Within r²SCAN, O$_{6}$Re$_{2}$Ru (P321) is found to have an atomic volume of 10.4 Å³ per atom.
C$_{2}$O$_{2}$Ta$_{3}$ (R-3m) was studied in r2SCAN+rVV10, where its atomic volume equals 11.4 Å³ per atom.
Within r2SCAN+rVV10, AlRu$_{3}$Sb$_{4}$ (Cmc2$_{1}$) is found to have an atomic volume of 19.1 Å³ per atom.
B$_{48}$Ca$_{7}$F$_{12}$K$_{2}$Li$_{10}$ (P4/mmm) (spin-paired calculation) was studied in r2SCAN+rVV10, where its atomic volume equals 10.0 Å³ per atom.
Within r²SCAN, Cu$_{4}$O$_{4}$Zr (P-1) is found to have an atomic volume of 13.0 Å³ per atom.
GeN$_{4}$Si$_{2}$ (I-42d) was studied in r²SCAN, where its atomic volume equals 10.1 Å³ per atom.
Cu$_{10}$Fe$_{2}$NO$_{25}$Sc$_{11}$Zr (Pm) was studied in r2SCAN+U, where its atomic volume equals 12.6 Å³ per atom.
Co$_{3}$VY (P4/nmm) was studied in r²SCAN, where its atomic volume equals 15.4 Å³ per atom.
Sr3O2(SO4) (I41/amd) was studied in r²SCAN, where its atomic volume equals 20.2 Å³ per atom.
Within r²SCAN, Mn$_{2}$O$_{7}$Ti (C222$_{1}$) is found to have an atomic volume of 11.2 Å³ per atom.
O$_{8}$V$_{4}$Y (P2$_{1}$/c) was studied in r²SCAN, where its atomic volume equals 10.8 Å³ per atom.
Within r2SCAN+U+rVV10, Cu$_{3}$MnO$_{12}$Tc$_{4}$ (Im-3) is found to have an atomic volume of 10.4 Å³ per atom.
Within r²SCAN, AlNi$_{2}$Si (P6$_{3}$/mmc) is found to have an atomic volume of 12.0 Å³ per atom.
Al$_{3}$CaP$_{3}$ (R3m) was studied in r²SCAN, where its atomic volume equals 21.2 Å³ per atom.
Within r2SCAN+rVV10, Mo$_{5}$NiP$_{2}$ (C2) is found to have an atomic volume of 13.6 Å³ per atom.
Hf$_{2}$S$_{5}$ (Cmcm) was studied in r2SCAN+rVV10, where its atomic volume equals 23.5 Å³ per atom.
Ge$_{3}$InN$_{3}$ (C2/c) was studied in r²SCAN, where its atomic volume equals 17.8 Å³ per atom.
Within r2SCAN+rVV10, HfZrSn2O6 (P21/m) is found to have an atomic volume of 14.7 Å³ per atom.
Within r²SCAN, EuS$_{6}$Ta$_{2}$ (P-3) is found to have an atomic volume of 24.2 Å³ per atom.
MgNiPtS$_{4}$Zn (P4/nmm) was studied in r2SCAN+rVV10, where its atomic volume equals 16.1 Å³ per atom.
Within r²SCAN, VCu (P21/m) is found to have an atomic volume of 12.6 Å³ per atom.
Within r²SCAN, Heusler AlMnRh$_{2}$ is found to have an atomic volume of 13.6 Å³ per atom.
BiZn23Fe3O30 (Cm) was studied in r2SCAN+U, where its atomic volume equals 11.8 Å³ per atom.
Cu3ZnSi4O12 (Pmn21) was studied in r2SCAN+U, where its atomic volume equals 11.7 Å³ per atom.